DFT results

We ran r2SCAN+rVV10 on HfCl4 adsorbed on a full inhibitor layer of acetylacetone (enol) (bound by Hacac → C5H7O2* + ½ H2; 2.5 per nm²) on bare Ru(0001) slab (1.57 nm² cell) and found that its shortest distance from the molecule's Cl to the surface's Ru is 2.50 Å, its shortest distance from the molecule's Hf to an inhibitor's O is 2.12 Å, its height of the precursor's Hf above the undisturbed layer's top heavy atom is -1.7 Å and its net Bader charge of the adsorbed molecule is -0.06 e.
We ran HSE06 on r2SCAN geometries on a Zn atom (bonded to 4 O at 1.96 to 2.14 Å) in amorphous InGaZnO₄ with a low mass density of 5.24 g cm⁻³ (defect-free, quenched sample 5) (remark: such values missed their lab check; a learned potential made the glass) and found that its quadrupole coupling C_Q of ⁶⁷Zn is 18.8 MHz.